[r2SCAN+rVV10] tetragonal ZrO2(101)/BaPdS2(110) interface: work of interfacial separation = 0.652 J m⁻², shortest interfacial contact distance = 2.57 Å, interface dipole (ID) = 0.935 eV
[r2SCAN+rVV10 with HSE06 band edges] MoSe2 on Mo0.75W0.25Te2: conduction band lineup (MoSe2 measured from Mo0.75W0.25Te2) = -0.0871 eV
[r2SCAN+rVV10] Pmmn Ag3Sn(100) on Fd-3m MgRh2O4(111) (remark: this method failed a lab check: work of separation): work of interfacial separation = 2.08 J m⁻²
[r2SCAN+rVV10] IrSb (P63/mmc): shear modulus of elasticity = 70 GPa, Young's modulus (Y) = 186 GPa
[r2SCAN+rVV10 with HSE06 band edges] CrBr3(0001)/MoSe2(0001) interface: valence band lineup (CrBr3 measured from MoSe2) = -2.01 eV, conduction band lineup (CrBr3 measured from MoSe2) = -0.409 eV
[r²SCAN] WC on InAlAs2(001): specific interfacial energy = 2.79 J m⁻²
[HSE06+SOC] Al0.25Ga0.75As0.125Sb0.875/InSb0.3125As0.6875 heterostructure on a (001) AlSb substrate (remark: a layer has next to no gap): conduction band lineup (InSb0.3125As0.6875 measured from Al0.25Ga0.75As0.125Sb0.875) = -0.834 eV, valence band lineup (Al0.25Ga0.75As0.125Sb0.875 measured from InSb0.3125As0.6875) = 0.163 eV, theoretical Eg(Al0.25Ga0.75As0.125Sb0.875) = 0.676 eV
[HSE06+SOC] AlP/GaAs heterostructure on a (110) Al0.9375Ga0.0625P substrate: conduction band lineup (GaAs measured from AlP) = 0.364 eV, valence band lineup (AlP measured from GaAs) = -1.38 eV, theoretical Eg(AlP) = 2.25 eV, theoretical Eg(GaAs) = 1.23 eV
[r2SCAN+rVV10 with HSE06 band edges] P4mm PbTiO3(100) on C2/m Al2O3(100): valence band lineup (PbTiO3 measured from Al2O3) = 1.20 eV, conduction band lineup (PbTiO3 measured from Al2O3) = -2.58 eV
[r²SCAN] Ni7PtSi8 (P-1): theoretical band gap = 0.0 eV
[r2SCAN+rVV10] Cu(001) on top of rock salt-structured LiF(001): equilibrium interface separation deq = 2.71 Å
[r2SCAN+rVV10] Y2O3(110)/Ga2AsP(112) [zincblende (110)] interface: work of interfacial separation = 1.52 J m⁻², shortest interfacial contact distance = 1.90 Å, interface dipole (ID) = -2.57 eV
[r2SCAN with HSE06 band edges] Sr3Ta–a-SiO2 interface (remark: a learned potential made the glass; doubtful): p-SBH = 6.51 eV
[r2SCAN+rVV10] I4/mmm Pt2Si(101) on Fd-3m LaRu2(111): work of interfacial separation = 2.61 J m⁻², shortest interfacial contact distance = 2.57 Å, contact potential difference V_CPD = 2.31 eV
[r2SCAN+rVV10 with HSE06 band edges] K2O(110)/CuGaSe2(110) interface: valence band lineup (K2O measured from CuGaSe2) = -0.733 eV, conduction band lineup (K2O measured from CuGaSe2) = 1.12 eV
[HSE06+SOC] MgSe0.6875S0.3125/Cd0.5Hg0.5S heterostructure on a (001) InP substrate: conduction band lineup (Cd0.5Hg0.5S measured from MgSe0.6875S0.3125) = -1.87 eV, valence band lineup (MgSe0.6875S0.3125 measured from Cd0.5Hg0.5S) = -0.623 eV, theoretical Eg(MgS0.3125Se0.6875) = 3.65 eV, theoretical Eg(Hg0.5Cd0.5S) = 1.16 eV
[r2SCAN+rVV10] CuAl(001)/ThSe(100) interface, lattice match 2: work of interfacial separation = 1.77 J m⁻², shortest interfacial contact distance = 2.45 Å, contact potential difference V_CPD = 1.76 eV
[r2SCAN+rVV10] Rh(111) on top of GeO2(100) (rutile type) (remark: this method failed a lab check: a work of adhesion's change between two substrates): work of separation (WoS) = 1.10 J m⁻², adhesion work (no more than twice the surface energy of the metal) = 1.10 J m⁻², contact angle θ = 126 °
[r2SCAN+rVV10] CuAl2(211)/c-BN(110) interface (remark: this method failed a lab check: work of separation): work of interfacial separation = 1.37 J m⁻²
[r²SCAN] hexagonal Ni2HfSb (nickel hafnium antimonide) (P63/mmc, hexagonal): bulk modulus B = 165 GPa
[r2SCAN+rVV10] Ir(110)/Na2S(110) interface, lattice match 2 (remark: this method failed a lab check: work of separation): work of interfacial separation = 1.66 J m⁻²
[r²SCAN] rhombohedral Ca3Lu4O9 (calcium lutetium oxide) (R32, rhombohedral): net magnetization = 0.0 μB/atom
[r2SCAN+rVV10 with HSE06 band edges] ZnWO4(010)/cubic GaN(110) interface: valence band lineup (ZnWO4 measured from GaN) = -1.71 eV, conduction band lineup (ZnWO4 measured from GaN) = -0.367 eV
[r2SCAN+rVV10 with HSE06 band edges] RuB2(100) on SrZn2As2(0001), lattice match 2 (remark: this method failed a lab check: a barrier's change between two metals on one substrate): n-SBH = 0.367 eV, p-SBH = 0.720 eV